DFT results

We ran PBE0-D3(BJ)//ωB97X-D3(BJ) on gaseous CuBr (name: copper monobromide) (remark: includes a large, rough spin-orbit shift) and found that its vertical ionization potential is 9.46 eV.

When gaseous CH4 (name: methane) is calculated with PBE0-D3(BJ)//ωB97X-D3(BJ), the vertical ionization potential is 14.07 eV and the AIE is 12.38 eV.

When gaseous (SiH2O)3 (name: cyclotrisiloxane) is calculated with B2GP-PLYP-D3(BJ)//ωB97X-D3(BJ), the vertical ionization potential is 10.68 eV and the AIE is 10.45 eV.

When gaseous GaMe2(SMe) (name: (methanethiolato)dimethylgallium) is calculated with ωB97M-V//ωB97X-D3(BJ) (remark: not checked against measurements), the vertical ionization potential is 8.83 eV, the AIE is 8.36 eV, the AEA is 0.11 eV and the negative-ion vertical detachment energy is 1.06 eV.